DD-RSH-CAM with spin-orbit coupling predicts that trigonal MgI2 (space group P-3m1, no. 164) has an offset of the lowest direct gap above the band gap calculated with DD-RSH-CAM of 0.00 eV.